Simulation summary

LDA predicts that GaAlAg2Se2Te2 (space group No. 5) (remark: doubtful: it includes the strain energy of another functional's geometry) has an energy of mixing from AgAlSeTe and AgGaSeTe in the I212121 structure of 0.797 meV/atom.
r2SCAN predicts that a neutral Sn vacancy (site 1 of 2) in Sn2Ge3Si3 (space group Pm) (32-atom cell, from the pure elements) (remark: doubtful) has a formation energy of 2.3 eV.
PET-OMAD-S (machine-learned potential) gives Sn2TiHfS5Se3 (space group No. 6) (remark: doubtful: it includes the strain energy of another functional's geometry) a formation energy of -0.8 eV per atom.
PBE predicts that Pt4GeSi (space group Cmmm) has a density of states within about 0.4 eV of the Fermi level of 0.281 states/eV per atom.
PBE gives a neutral C interstitial in gamma-MoC (space group P-6m2) (36-atom cell) a density of states within about 0.4 eV of the Fermi level of 0.218 states/eV per atom.
PBEsol gives Zr3HfN4 (space group No. 164) a formation energy of -1.9 eV per atom.
PBEsol gives a C_{i}[0] center in rutile RuO2 (24-atom supercell, Ru-rich conditions) a formation energy of 3.3 eV.
GFN1-xTB (tight binding) gives Ga4SbAs2P (space group No. 111) a shear modulus (Hill average) of 29.22 GPa, a Young's modulus (Hill average) of 75.30 GPa, a highest zone-centre vibration of the computed cell of 281.2 cm⁻¹, a Poisson's ratio (Hill average) of 0.288, a Vickers hardness (empirical estimate) of 4.413 GPa and a longitudinal speed of sound in a polycrystal of 4.494 km/s.
PW91 gives Cd10SeSTe8 (space group Pm) (remark: doubtful: it includes the strain energy of another functional's geometry) an energy of mixing from Cd5STe4 and Cd5SeTe4 in the R3m structure of -0.401 meV/atom.
PBE gives the (010) NbTaSb2 surface (space group No. 44) (7.5 Å thin film) a computed band gap of 0.0 eV.
PET-OMat-S (machine-learned potential) predicts that Ti3HfSi2Ge2 (space group No. 6) has a shear modulus (Hill average) of 73.25 GPa, a Young's modulus (Hill average) of 186.3 GPa and a Poisson's ratio (Hill average) of 0.272.
PBEsol gives the (11-20) RuW surface (space group No. 166) (6.9 Å thin film) a surface energy of 3.1 J/m².
PBEsol gives a (110) film of AuCu (about 10 Å thick, with Ni for the outermost Au) a mean distance to the nearest neighbour of 2.518 Å and a distance from a replaced site to the nearest atom of the rest of the film of 2.421 Å.
LDA gives the (11-20) Cs2O surface (space group No. 166) (6.4 Å thin film) (remark: doubtful: it includes the strain energy of another functional's geometry) a surface energy of 0.2 J/m².
BLYP predicts that the (001) orthorhombic NiGe surface (space group No. 62) (5.7 Å thin film) (remark: doubtful: it includes the strain energy of another functional's geometry) has a surface energy of 1.0 J/m².
rev-vdW-DF2 gives the (010) Nb2TaN3 surface (space group No. 38) (4.4 Å thin film) a work function of 4.3 eV.